Relaxed structures from a DFT study of ZrN (Fm-3m); under a constant hydrostatic pressure of 4 GPa, in tension along [111]

They can include metastable forms, forms that only their symmetry keeps from distorting, and reference structures, such as a clean host or a free molecule. Many lattices were held, and may come from another functional.

The crystal (ZrN), relaxed in r2SCAN with its tensile strain held at 1% and its other strains free, under a hydrostatic pressure of 4 GPa:
{"group": "R-3m", "cell": {"a": 3.217, "c": 7.983}, "sites": [["N", "3b", 0, 0, 0.5], ["Zr", "3a", 0, 0, 0]]}

The crystal (ZrN), relaxed in r2SCAN with its tensile strain held at 2.5% and its other strains free, under a hydrostatic pressure of 4 GPa:
{"group": "R-3m", "cell": {"a": 3.204, "c": 8.102}, "sites": [["N", "3b", 0, 0, 0.5], ["Zr", "3a", 0, 0, 0]]}

The crystal (ZrN), relaxed in r2SCAN with its tensile strain held at 5% and its other strains free, under a hydrostatic pressure of 4 GPa:
{"group": "R-3m", "cell": {"a": 3.183, "c": 8.3}, "sites": [["N", "3b", 0, 0, 0.5], ["Zr", "3a", 0, 0, 0]]}

The crystal (ZrN), relaxed in r2SCAN with its tensile strain held at 7.5% and its other strains free, under a hydrostatic pressure of 4 GPa:
{"group": "R-3m", "cell": {"a": 3.162, "c": 8.497}, "sites": [["N", "3b", 0, 0, 0.5], ["Zr", "3a", 0, 0, 0]]}

The crystal (ZrN), relaxed in r2SCAN with its tensile strain held at 10% and its other strains free, under a hydrostatic pressure of 4 GPa:
{"group": "R-3m", "cell": {"a": 3.147, "c": 8.695}, "sites": [["N", "3b", 0, 0, 0.5], ["Zr", "3a", 0, 0, 0]]}

The crystal (ZrN), relaxed in r2SCAN with its tensile strain held at 12.5% and its other strains free, under a hydrostatic pressure of 4 GPa:
{"group": "R-3m", "cell": {"a": 3.131, "c": 8.892}, "sites": [["N", "3b", 0, 0, 0.5], ["Zr", "3a", 0, 0, 0]]}

The crystal (ZrN), relaxed in r2SCAN with its tensile strain held at 15% and its other strains free, under a hydrostatic pressure of 4 GPa:
{"group": "R-3m", "cell": {"a": 3.119, "c": 9.09}, "sites": [["N", "3b", 0, 0, 0.5], ["Zr", "3a", 0, 0, 0]]}

The crystal (ZrN), relaxed in r2SCAN with its tensile strain held at 17.5% and its other strains free, under a hydrostatic pressure of 4 GPa:
{"group": "R-3m", "cell": {"a": 3.109, "c": 9.288}, "sites": [["N", "3b", 0, 0, 0.5], ["Zr", "3a", 0, 0, 0]]}

The crystal (ZrN), relaxed in r2SCAN with its tensile strain held at 20% and its other strains free, under a hydrostatic pressure of 4 GPa:
{"group": "R-3m", "cell": {"a": 3.101, "c": 9.485}, "sites": [["N", "3b", 0, 0, 0.5], ["Zr", "3a", 0, 0, 0]]}

The crystal (ZrN), relaxed in r2SCAN with its tensile strain held at 22.5% and its other strains free, under a hydrostatic pressure of 4 GPa:
{"group": "R-3m", "cell": {"a": 3.093, "c": 9.683}, "sites": [["N", "3b", 0, 0, 0.5], ["Zr", "3a", 0, 0, 0]]}

The crystal (ZrN), relaxed in r2SCAN with its tensile strain held at 25% and its other strains free, under a hydrostatic pressure of 4 GPa:
{"group": "R-3m", "cell": {"a": 3.088, "c": 9.88}, "sites": [["N", "3b", 0, 0, 0.5], ["Zr", "3a", 0, 0, 0]]}

The crystal (ZrN), relaxed in r2SCAN with its tensile strain held at 27.5% and its other strains free, under a hydrostatic pressure of 4 GPa:
{"group": "R-3m", "cell": {"a": 3.084, "c": 10.078}, "sites": [["N", "3b", 0, 0, 0.5], ["Zr", "3a", 0, 0, 0]]}

The crystal (ZrN), relaxed in r2SCAN with its tensile strain held at 30% and its other strains free, under a hydrostatic pressure of 4 GPa:
{"group": "R-3m", "cell": {"a": 3.081, "c": 10.276}, "sites": [["N", "3b", 0, 0, 0.5], ["Zr", "3a", 0, 0, 0]]}

The crystal (ZrN), relaxed in r2SCAN with its tensile strain held at 32.5% and its other strains free, under a hydrostatic pressure of 4 GPa:
{"group": "R-3m", "cell": {"a": 3.079, "c": 10.473}, "sites": [["N", "3b", 0, 0, 0.5], ["Zr", "3a", 0, 0, 0]]}

The crystal (ZrN), relaxed in r2SCAN with its tensile strain held at 35% and its other strains free, under a hydrostatic pressure of 4 GPa:
{"group": "R-3m", "cell": {"a": 3.077, "c": 10.671}, "sites": [["N", "3b", 0, 0, 0.5], ["Zr", "3a", 0, 0, 0]]}

The crystal (ZrN), relaxed in r2SCAN with its tensile strain held at 37.5% and its other strains free, under a hydrostatic pressure of 4 GPa:
{"group": "R-3m", "cell": {"a": 3.077, "c": 10.868}, "sites": [["N", "3b", 0, 0, 0.5], ["Zr", "3a", 0, 0, 0]]}

The crystal (ZrN), relaxed in r2SCAN with its tensile strain held at 40% and its other strains free, under a hydrostatic pressure of 4 GPa:
{"group": "R-3m", "cell": {"a": 3.076, "c": 11.066}, "sites": [["N", "3b", 0, 0, 0.5], ["Zr", "3a", 0, 0, 0]]}

The crystal (ZrN), relaxed in r2SCAN with its tensile strain held at 45% and its other strains free, under a hydrostatic pressure of 4 GPa:
{"group": "R-3m", "cell": {"a": 3.065, "c": 11.461}, "sites": [["N", "3b", 0, 0, 0.5], ["Zr", "3a", 0, 0, 0]]}

The crystal (ZrN), relaxed in r2SCAN with its tensile strain held at 47.5% and its other strains free, under a hydrostatic pressure of 4 GPa:
{"group": "R-3m", "cell": {"a": 3.051, "c": 11.659}, "sites": [["N", "3b", 0, 0, 0.5], ["Zr", "3a", 0, 0, 0]]}

The crystal (ZrN), relaxed in r2SCAN with its tensile strain held at 42.5% and its other strains free, under a hydrostatic pressure of 4 GPa:
{"group": "R-3m", "cell": {"a": 3.07, "c": 11.264}, "sites": [["N", "3b", 0, 0, 0.5], ["Zr", "3a", 0, 0, 0]]}

The crystal (ZrN), relaxed in PBEsol with its tensile strain held at 1% and its other strains free, under a hydrostatic pressure of 4 GPa:
{"group": "R-3m", "cell": {"a": 3.194, "c": 7.927}, "sites": [["N", "3b", 0, 0, 0.5], ["Zr", "3a", 0, 0, 0]]}

The crystal (ZrN), relaxed in PBEsol with its tensile strain held at 2.5% and its other strains free, under a hydrostatic pressure of 4 GPa:
{"group": "R-3m", "cell": {"a": 3.18, "c": 8.045}, "sites": [["N", "3b", 0, 0, 0.5], ["Zr", "3a", 0, 0, 0]]}

The crystal (ZrN), relaxed in PBEsol with its tensile strain held at 5% and its other strains free, under a hydrostatic pressure of 4 GPa:
{"group": "R-3m", "cell": {"a": 3.159, "c": 8.241}, "sites": [["N", "3b", 0, 0, 0.5], ["Zr", "3a", 0, 0, 0]]}

The crystal (ZrN), relaxed in PBEsol with its tensile strain held at 7.5% and its other strains free, under a hydrostatic pressure of 4 GPa:
{"group": "R-3m", "cell": {"a": 3.139, "c": 8.437}, "sites": [["N", "3b", 0, 0, 0.5], ["Zr", "3a", 0, 0, 0]]}

The crystal (ZrN), relaxed in PBEsol with its tensile strain held at 10% and its other strains free, under a hydrostatic pressure of 4 GPa:
{"group": "R-3m", "cell": {"a": 3.122, "c": 8.634}, "sites": [["N", "3b", 0, 0, 0.5], ["Zr", "3a", 0, 0, 0]]}

The crystal (ZrN), relaxed in PBEsol with its tensile strain held at 12.5% and its other strains free, under a hydrostatic pressure of 4 GPa:
{"group": "R-3m", "cell": {"a": 3.106, "c": 8.83}, "sites": [["N", "3b", 0, 0, 0.5], ["Zr", "3a", 0, 0, 0]]}

The crystal (ZrN), relaxed in PBEsol with its tensile strain held at 15% and its other strains free, under a hydrostatic pressure of 4 GPa:
{"group": "R-3m", "cell": {"a": 3.093, "c": 9.026}, "sites": [["N", "3b", 0, 0, 0.5], ["Zr", "3a", 0, 0, 0]]}

The crystal (ZrN), relaxed in PBEsol with its tensile strain held at 17.5% and its other strains free, under a hydrostatic pressure of 4 GPa:
{"group": "R-3m", "cell": {"a": 3.083, "c": 9.222}, "sites": [["N", "3b", 0, 0, 0.5], ["Zr", "3a", 0, 0, 0]]}

The crystal (ZrN), relaxed in PBEsol with its tensile strain held at 20% and its other strains free, under a hydrostatic pressure of 4 GPa:
{"group": "R-3m", "cell": {"a": 3.073, "c": 9.418}, "sites": [["N", "3b", 0, 0, 0.5], ["Zr", "3a", 0, 0, 0]]}

The crystal (ZrN), relaxed in PBEsol with its tensile strain held at 22.5% and its other strains free, under a hydrostatic pressure of 4 GPa:
{"group": "R-3m", "cell": {"a": 3.065, "c": 9.615}, "sites": [["N", "3b", 0, 0, 0.5], ["Zr", "3a", 0, 0, 0]]}

The crystal (ZrN), relaxed in PBEsol with its tensile strain held at 25% and its other strains free, under a hydrostatic pressure of 4 GPa:
{"group": "R-3m", "cell": {"a": 3.059, "c": 9.811}, "sites": [["N", "3b", 0, 0, 0.5], ["Zr", "3a", 0, 0, 0]]}

The crystal (ZrN), relaxed in PBEsol with its tensile strain held at 27.5% and its other strains free, under a hydrostatic pressure of 4 GPa:
{"group": "R-3m", "cell": {"a": 3.054, "c": 10.007}, "sites": [["N", "3b", 0, 0, 0.5], ["Zr", "3a", 0, 0, 0]]}

The crystal (ZrN), relaxed in PBEsol with its tensile strain held at 30% and its other strains free, under a hydrostatic pressure of 4 GPa:
{"group": "R-3m", "cell": {"a": 3.049, "c": 10.203}, "sites": [["N", "3b", 0, 0, 0.5], ["Zr", "3a", 0, 0, 0]]}

The crystal (ZrN), relaxed in PBEsol with its tensile strain held at 32.5% and its other strains free, under a hydrostatic pressure of 4 GPa:
{"group": "R-3m", "cell": {"a": 3.045, "c": 10.399}, "sites": [["N", "3b", 0, 0, 0.5], ["Zr", "3a", 0, 0, 0]]}

The crystal (ZrN), relaxed in PBEsol with its tensile strain held at 35% and its other strains free, under a hydrostatic pressure of 4 GPa:
{"group": "R-3m", "cell": {"a": 3.044, "c": 10.596}, "sites": [["N", "3b", 0, 0, 0.5], ["Zr", "3a", 0, 0, 0]]}

The crystal (ZrN), relaxed in PBEsol with its tensile strain held at 37.5% and its other strains free, under a hydrostatic pressure of 4 GPa:
{"group": "R-3m", "cell": {"a": 3.041, "c": 10.792}, "sites": [["N", "3b", 0, 0, 0.5], ["Zr", "3a", 0, 0, 0]]}

The crystal (ZrN), relaxed in PBEsol with its tensile strain held at 40% and its other strains free, under a hydrostatic pressure of 4 GPa:
{"group": "R-3m", "cell": {"a": 3.035, "c": 10.988}, "sites": [["N", "3b", 0, 0, 0.5], ["Zr", "3a", 0, 0, 0]]}

The crystal (ZrN), relaxed in PBEsol with its tensile strain held at 45% and its other strains free, under a hydrostatic pressure of 4 GPa:
{"group": "R-3m", "cell": {"a": 3.019, "c": 11.381}, "sites": [["N", "3b", 0, 0, 0.5], ["Zr", "3a", 0, 0, 0]]}

The crystal (ZrN), relaxed in PBEsol with its tensile strain held at 47.5% and its other strains free, under a hydrostatic pressure of 4 GPa:
{"group": "R-3m", "cell": {"a": 3.003, "c": 11.577}, "sites": [["N", "3b", 0, 0, 0.5], ["Zr", "3a", 0, 0, 0]]}

The crystal (ZrN), relaxed in PBEsol with its tensile strain held at 42.5% and its other strains free, under a hydrostatic pressure of 4 GPa:
{"group": "R-3m", "cell": {"a": 3.028, "c": 11.184}, "sites": [["N", "3b", 0, 0, 0.5], ["Zr", "3a", 0, 0, 0]]}

The crystal (ZrN), relaxed in RPBE with its tensile strain held at 1% and its other strains free, under a hydrostatic pressure of 4 GPa:
{"group": "R-3m", "cell": {"a": 3.239, "c": 8.036}, "sites": [["N", "3b", 0, 0, 0.5], ["Zr", "3a", 0, 0, 0]]}

The crystal (ZrN), relaxed in RPBE with its tensile strain held at 2.5% and its other strains free, under a hydrostatic pressure of 4 GPa:
{"group": "R-3m", "cell": {"a": 3.225, "c": 8.156}, "sites": [["N", "3b", 0, 0, 0.5], ["Zr", "3a", 0, 0, 0]]}

The crystal (ZrN), relaxed in RPBE with its tensile strain held at 5% and its other strains free, under a hydrostatic pressure of 4 GPa:
{"group": "R-3m", "cell": {"a": 3.204, "c": 8.355}, "sites": [["N", "3b", 0, 0, 0.5], ["Zr", "3a", 0, 0, 0]]}

The crystal (ZrN), relaxed in RPBE with its tensile strain held at 7.5% and its other strains free, under a hydrostatic pressure of 4 GPa:
{"group": "R-3m", "cell": {"a": 3.184, "c": 8.554}, "sites": [["N", "3b", 0, 0, 0.5], ["Zr", "3a", 0, 0, 0]]}

The crystal (ZrN), relaxed in RPBE with its tensile strain held at 10% and its other strains free, under a hydrostatic pressure of 4 GPa:
{"group": "R-3m", "cell": {"a": 3.169, "c": 8.753}, "sites": [["N", "3b", 0, 0, 0.5], ["Zr", "3a", 0, 0, 0]]}

The crystal (ZrN), relaxed in RPBE with its tensile strain held at 12.5% and its other strains free, under a hydrostatic pressure of 4 GPa:
{"group": "R-3m", "cell": {"a": 3.154, "c": 8.951}, "sites": [["N", "3b", 0, 0, 0.5], ["Zr", "3a", 0, 0, 0]]}

The crystal (ZrN), relaxed in RPBE with its tensile strain held at 15% and its other strains free, under a hydrostatic pressure of 4 GPa:
{"group": "R-3m", "cell": {"a": 3.142, "c": 9.15}, "sites": [["N", "3b", 0, 0, 0.5], ["Zr", "3a", 0, 0, 0]]}

The crystal (ZrN), relaxed in RPBE with its tensile strain held at 17.5% and its other strains free, under a hydrostatic pressure of 4 GPa:
{"group": "R-3m", "cell": {"a": 3.133, "c": 9.349}, "sites": [["N", "3b", 0, 0, 0.5], ["Zr", "3a", 0, 0, 0]]}

The crystal (ZrN), relaxed in RPBE with its tensile strain held at 20% and its other strains free, under a hydrostatic pressure of 4 GPa:
{"group": "R-3m", "cell": {"a": 3.125, "c": 9.548}, "sites": [["N", "3b", 0, 0, 0.5], ["Zr", "3a", 0, 0, 0]]}

The crystal (ZrN), relaxed in RPBE with its tensile strain held at 22.5% and its other strains free, under a hydrostatic pressure of 4 GPa:
{"group": "R-3m", "cell": {"a": 3.118, "c": 9.747}, "sites": [["N", "3b", 0, 0, 0.5], ["Zr", "3a", 0, 0, 0]]}

The crystal (ZrN), relaxed in RPBE with its tensile strain held at 25% and its other strains free, under a hydrostatic pressure of 4 GPa:
{"group": "R-3m", "cell": {"a": 3.113, "c": 9.946}, "sites": [["N", "3b", 0, 0, 0.5], ["Zr", "3a", 0, 0, 0]]}

The crystal (ZrN), relaxed in RPBE with its tensile strain held at 27.5% and its other strains free, under a hydrostatic pressure of 4 GPa:
{"group": "R-3m", "cell": {"a": 3.11, "c": 10.145}, "sites": [["N", "3b", 0, 0, 0.5], ["Zr", "3a", 0, 0, 0]]}

The crystal (ZrN), relaxed in RPBE with its tensile strain held at 30% and its other strains free, under a hydrostatic pressure of 4 GPa:
{"group": "R-3m", "cell": {"a": 3.107, "c": 10.344}, "sites": [["N", "3b", 0, 0, 0.5], ["Zr", "3a", 0, 0, 0]]}

The crystal (ZrN), relaxed in RPBE with its tensile strain held at 32.5% and its other strains free, under a hydrostatic pressure of 4 GPa:
{"group": "R-3m", "cell": {"a": 3.105, "c": 10.543}, "sites": [["N", "3b", 0, 0, 0.5], ["Zr", "3a", 0, 0, 0]]}

The crystal (ZrN), relaxed in RPBE with its tensile strain held at 35% and its other strains free, under a hydrostatic pressure of 4 GPa:
{"group": "R-3m", "cell": {"a": 3.103, "c": 10.742}, "sites": [["N", "3b", 0, 0, 0.5], ["Zr", "3a", 0, 0, 0]]}

The crystal (ZrN), relaxed in RPBE with its tensile strain held at 37.5% and its other strains free, under a hydrostatic pressure of 4 GPa:
{"group": "R-3m", "cell": {"a": 3.103, "c": 10.941}, "sites": [["N", "3b", 0, 0, 0.5], ["Zr", "3a", 0, 0, 0]]}

The crystal (ZrN), relaxed in RPBE with its tensile strain held at 40% and its other strains free, under a hydrostatic pressure of 4 GPa:
{"group": "R-3m", "cell": {"a": 3.101, "c": 11.14}, "sites": [["N", "3b", 0, 0, 0.5], ["Zr", "3a", 0, 0, 0]]}

The crystal (ZrN), relaxed in RPBE with its tensile strain held at 45% and its other strains free, under a hydrostatic pressure of 4 GPa:
{"group": "R-3m", "cell": {"a": 3.091, "c": 11.537}, "sites": [["N", "3b", 0, 0, 0.5], ["Zr", "3a", 0, 0, 0]]}

The crystal (ZrN), relaxed in RPBE with its tensile strain held at 47.5% and its other strains free, under a hydrostatic pressure of 4 GPa:
{"group": "R-3m", "cell": {"a": 3.077, "c": 11.736}, "sites": [["N", "3b", 0, 0, 0.5], ["Zr", "3a", 0, 0, 0]]}

The crystal (ZrN), relaxed in RPBE with its tensile strain held at 42.5% and its other strains free, under a hydrostatic pressure of 4 GPa:
{"group": "R-3m", "cell": {"a": 3.096, "c": 11.339}, "sites": [["N", "3b", 0, 0, 0.5], ["Zr", "3a", 0, 0, 0]]}
